DFT results

Calculations on the recoil ejection of F from the surface of surface formed when 16.9 F atoms per nm² are added to clean Si(100) with p(2×2) dimer buckling (F recoil perpendicular to and away from the surface, outermost site, 1 F–Si surface bond, cell area 1.18 nm², 0 K) with RPBE on r2SCAN geometries (remark: the same calculation in r2SCAN missed its lab check on differences between elements' cohesive energies) yield a ΔE for removal of neutral F to infinity (all atoms frozen) of 6.21 eV.
With r2SCAN, we obtain for the recoil ejection of HfBr from the surface of hydroxylated monoclinic HfO2(001), with 7.6 bridging OH per nm², then modified (OH replaced by Br: 3.8 per nm²) (whole HfBr group kicked away from the surface along its normal, ligands shared with neighbours included, 5 Hf-O and 1 Br-Hf surface bonds, Hf 2.60 Å below the topmost atom, 1.06 nm² slab cell at 0 K) (remark: not checked against measurements) an energy required to fully detach neutral HfBr without re-optimisation of either fragment of 21.16 eV.
Calculations on the recoil ejection of SiCl from the surface of H-terminated Si0.5Ge0.5(100)-(2×1) (one H per dimer atom) after addition of 0.8 HCl per nm² (collective outward surface-normal kick of SiCl, 1 Si-Si and 2 Si-Ge substrate bonds, Si 1.93 Å below the highest atom, 1.22 nm² cell, 0 K) with r2SCAN+rVV10 on r2SCAN geometries (remark: not checked against measurements) yield an energy required to fully detach neutral SiCl without re-optimisation of either fragment of 6.27 eV.
Calculations on the recoil ejection of ZnCl from the surface of amorphous InGaZnO4 with 2 Cl substituted for each O at 0.9 per nm², from the bare surface (outward-normal kick to the whole ZnCl group incl. shared ligands, 2 Zn-O, 1 Zn-Cl and 1 Cl-Zn bonds to the surface, Zn 1.37 Å below the highest atom, 1.16 nm² cell, 0 K) with PBEsol on r2SCAN geometries (remark: not checked against measurements; a learned potential made the glass) yield an energy required to fully detach neutral ZnCl without re-optimisation of either fragment of 6.46 eV.
With HSE06 on r2SCAN geometries, we obtain for the recoil ejection of Zn from the surface of bare (10-10) surface of wurtzite ZnO (Zn bonded to 3 O atoms of the slab and 0.34 Å lower than the highest atom, initial velocity along the outward normal, 1.34 nm² supercell, T = 0 K) (remark: not checked against measurements) a ΔE for removal of neutral Zn to infinity (all atoms frozen) of 6.75 eV.
Calculations on the recoil ejection of AlF from the surface of F-modified α-Al2O3(0001) (O → 2 F, 7.3 nm⁻², from the bare surface) (outward-normal kick to the whole AlF group incl. shared ligands, 2 Al-O, 3 Al-F and 1 F-Al bonds to the surface, Al 1.30 Å below the highest atom, 1.37 nm² cell, 0 K) with RPBE on r2SCAN geometries (remark: not checked against measurements) yield an energy required to fully detach neutral AlF without re-optimisation of either fragment of 11.23 eV.
Calculations on the recoil ejection of Mo from the surface of clean Mo(110) + 4.8 N/nm² (out-of-plane outward kick to Mo, surface bonds 10 Mo-Mo and 2 Mo-N, 0.94 Å below the highest atom, 0.84 nm² cell, T 0 K) with RPBE on r2SCAN geometries (remark: the same calculation in r2SCAN missed its lab check on differences between elements' cohesive energies) yield a ΔE for removal of neutral Mo to infinity (all atoms frozen) of 8.09 eV.
Calculations on the recoil ejection of H2S from the surface of monolayer of MoS2 to which 8.6 H per nm² have been added (COM kick to H2S along the outward normal, 1 S-Mo bond to slab, group's S at depth 0.66 Å from topmost atom, A_cell = 1.40 nm², T = 0 K) with r2SCAN (remark: not checked against measurements) yield an energy required to fully detach neutral H2S without re-optimisation of either fragment of 0.43 eV.
Calculations on the recoil ejection of AlBr from the surface of clean Al(111) + 4.8 Br/nm² (kick along the outward normal to the group AlBr as a whole with ligands that it shared with its neighbours, which has 7 Al-Al and 1 Br-Al bonds to the surface and whose Al lies 3.38 Å below the highest atom, 0.83 nm² cell at 0 K) with RPBE on r2SCAN geometries (remark: the same calculation in r2SCAN missed its lab check on differences between elements' cohesive energies) yield an energy required to fully detach neutral AlBr without re-optimisation of either fragment of 1.95 eV.
Calculations on the recoil ejection of O from the surface of initially bare Ru(0001), then modified (added O: 5.3 per nm²) (kick along the outward normal to the O atom, which has 3 O-Ru bonds to the surface and is outermost, 0.76 nm² cell at 0 K) with PBEsol on r2SCAN geometries (remark: the same calculation in r2SCAN missed its lab check on differences between elements' cohesive energies) yield a ΔE for removal of neutral O to infinity (all atoms frozen) of 6.12 eV.
With r2SCAN, we obtain for the recoil ejection of Ru from the surface of bare RuAl(110) (kick along the outward normal to the Ru atom, which has 4 Ru-Ru and 6 Ru-Al bonds to the surface and is outermost, 1.00 nm² cell at 0 K) (remark: not checked against measurements) a ΔE for removal of neutral Ru to infinity (all atoms frozen) of 7.27 eV.